First-principles data

Formula; Case; Method; Remark; Energy relative to the polar Pca21 film [meV per formula unit]
Y-doped tetragonal (P42/nmc) HfO2 with Y on 6.25% of cation sites and compensating vacancies on 1.56% of O sites; epitaxial constraint: polar phase (111), biaxial strain 0%, orientation of lowest energy for this phase, 1 SQS, Hf30Y2O63; r²SCAN+rVV10; this method missed its lab check; 40.3
tetragonal (P42/nmc) Hf0.5Zr0.5O2 with uncompensated vacancies on 1.56% of the O sites; clamped to the polar phase's (111) plane at +2% biaxial strain, in its own lowest orientation, one quasi-random Hf16Zr16O63 cell; r²SCAN; "the same calculation in r2SCAN+rVV10 missed its lab check; the tetragonal cell is distorted, and is tetragonal only on average"; 28.2
Ga-doped tetragonal (P42/nmc) ZrO2 with Ga on 12.5% of cation sites and compensating vacancies on 3.12% of O sites; epitaxial constraint: polar phase (111), biaxial strain 0%, orientation of lowest energy for this phase, 1 SQS, Zr28Ga4O62; PBEsol; "the same calculation in r2SCAN+rVV10 missed its lab check; the polar phase is strongly distorted; the tetragonal cell is distorted, and is tetragonal only on average"; -29.5
Gd-substituted Pbca HfO2 (antipolar orthorhombic), Gd/(all cations) = 12.5%, compensating O vacancy site fraction = 3.12%; epitaxial constraint: polar phase (111), biaxial strain 0%, orientation of lowest energy for this phase, 1 SQS, Hf28Gd4O62; r²SCAN+rVV10; not checked against measurements; -5.1
Pca2₁ ZrO2 with 6.25% La on cation sites, compensated by vacancies on 1.56% of O sites; epitaxial constraint: polar phase (111), biaxial strain +1%, orientation of lowest energy for this phase, 1 SQS, Zr30La2O63; PBEsol; not checked against measurements; 0.0
Zn-doped monoclinic Hf0.5Zr0.5O2 (P21/c) with Zn on 3.12% of cation sites and charge-compensating vacancies on 1.56% of O sites; epitaxial constraint: polar phase (001), biaxial strain -2%, orientation of lowest energy for this phase, 1 SQS, Zr16Hf15ZnO63; r²SCAN+rVV10; not checked against measurements; -27.5
Sr-doped tetragonal (P42/nmc) ZrO2 with Sr on 6.25% of cation sites and compensating vacancies on 3.12% of O sites; epitaxial constraint: polar phase (001), biaxial strain 0%, orientation of lowest energy for this phase, 1 SQS, Zr30Sr2O62; r²SCAN; "the same calculation in r2SCAN+rVV10 missed its lab check; the tetragonal cell is distorted, and is tetragonal only on average"; 0.5
polar orthorhombic (Pca21) Hf0.5Zr0.5O2 with Sr on 6.25% of the cation sites and compensating vacancies on 3.12% of the O sites; clamped to the polar phase's (111) plane at -2% biaxial strain, in its own lowest orientation, one quasi-random Hf15Zr15Sr2O62 cell; PBEsol; not checked against measurements; 0.0
tetragonal HfO2:Ti (P42/nmc, Ti at 12.5% of cations); epitaxial constraint: polar phase (001), biaxial strain -2%, orientation of lowest energy for this phase, 1 SQS, Hf28Ti4O64; PBEsol; "the same calculation in r2SCAN+rVV10 missed its lab check; the tetragonal cell is distorted, and is tetragonal only on average"; 19.7
La-doped monoclinic HfO2 (P21/c) with La on 6.25% of cation sites and charge-compensating vacancies on 1.56% of O sites; epitaxial constraint: polar phase (001), biaxial strain -1%, orientation of lowest energy for this phase, 1 SQS, Hf30La2O63; r²SCAN; not checked against measurements; -23.2
Gd-substituted Pbca HfO2 (antipolar orthorhombic), Gd/(all cations) = 6.25%, compensating O vacancy site fraction = 1.56%; epitaxial constraint: polar phase (001), biaxial strain 0%, orientation of lowest energy for this phase, 1 SQS, Hf30Gd2O63; PBEsol; not checked against measurements; -11.6
polar orthorhombic (Pca21) ZrO2 with Ti on 12.5% of the cation sites; clamped to the polar phase's (111) plane at 0% biaxial strain, in its own lowest orientation, one quasi-random Zr28Ti4O64 cell; r²SCAN; not checked against measurements; 0.0
Ce-alloyed polar Pca2₁ HfO2 with Ce on 6.25% of cation sites; epitaxial constraint: polar phase (001), biaxial strain +3%, orientation of lowest energy for this phase, 1 SQS, Hf30Ce2O64; LDA; not checked against measurements; -20.4
tetragonal polymorph of ZrO2 (P42/nmc) with 6.25% of its cation sites taken by Al and 6.25% by Ta; epitaxial constraint: polar phase (001), biaxial strain -2%, orientation of lowest energy for this phase, 1 SQS, Zr28Al2Ta2O64; HSE06 on r²SCAN+rVV10 geometries; the same calculation in r2SCAN+rVV10 missed its lab check; 4.7
Lu-substituted Pbca ZrO2 (antipolar orthorhombic), Lu/(all cations) = 6.25%, compensating O vacancy site fraction = 1.56%; epitaxial constraint: polar phase (001), biaxial strain 0%, orientation of lowest energy for this phase, 1 SQS, Zr30Lu2O63; HSE06 on r²SCAN+rVV10 geometries; not checked against measurements; -1.8
antipolar orthorhombic (Pbca) Hf0.5Zr0.5O2 with N on 3.12% of the anion sites and compensating vacancies on 1.56% of the O sites; clamped to the polar phase's (111) plane at -2% biaxial strain, in its own lowest orientation, one quasi-random Hf16Zr16O61N2 cell; HSE06 on r²SCAN+rVV10 geometries; not checked against measurements; -10.6
antipolar orthorhombic (Pbca) Hf0.5Zr0.5O2 with Ga on 12.5% of the cation sites and compensating vacancies on 3.12% of the O sites; clamped to the polar phase's (001) plane at +2% biaxial strain, in its own lowest orientation, one quasi-random Hf14Zr14Ga4O62 cell; HSE06 on r²SCAN+rVV10 geometries; "not checked against measurements; the polar phase is strongly distorted"; 51.5
Ce-substituted HfO2 (monoclinic, P21/c) with a Ce cation fraction of 12.5%; epitaxial constraint: polar phase (001), biaxial strain -2%, orientation of lowest energy for this phase, 1 SQS, Hf28Ce4O64; LDA; "not checked against measurements; the monoclinic phase is strongly distorted"; -3.2
Pca2₁ ZrO2 with 6.25% Ga on cation sites, compensated by vacancies on 1.56% of O sites; epitaxial constraint: polar phase (001), biaxial strain -1%, orientation of lowest energy for this phase, 1 SQS, Zr30Ga2O63; LDA; not checked against measurements; 0.0
Pca2₁ HfO2 with 6.25% Sc on cation sites, compensated by vacancies on 1.56% of O sites; epitaxial constraint: polar phase (001), biaxial strain 0%, orientation of lowest energy for this phase, 1 SQS, Hf30Sc2O63; LDA; not checked against measurements; 0.0
Ca-substituted Pbca Hf0.5Zr0.5O2 (antipolar orthorhombic), Ca/(all cations) = 6.25%, compensating O vacancy site fraction = 3.12%; epitaxial constraint: polar phase (001), biaxial strain 0%, orientation of lowest energy for this phase, 1 SQS, Hf15Zr15Ca2O62; r²SCAN; not checked against measurements; -13.4
Gd-substituted Pbca Hf0.5Zr0.5O2 (antipolar orthorhombic), Gd/(all cations) = 12.5%, compensating O vacancy site fraction = 3.12%; epitaxial constraint: polar phase (001), biaxial strain -2%, orientation of lowest energy for this phase, 1 SQS, Hf14Zr14Gd4O62; r²SCAN+rVV10; not checked against measurements; -32.3
monoclinic (P21/c) ZrO2 with Sn on 6.25% of the cation sites; clamped to the polar phase's (001) plane at +2% biaxial strain, in its own lowest orientation, one quasi-random Zr30Sn2O64 cell; PBEsol; not checked against measurements; -75.3
P42/nmc ZrO2 containing 3.12% uncompensated V_O per O site; epitaxially constrained to the polar phase's 0% biaxially strained (111) plane, in its own most stable orientation, Zr32O62 cell; PBEsol; the same calculation in r2SCAN+rVV10 missed its lab check; 21.3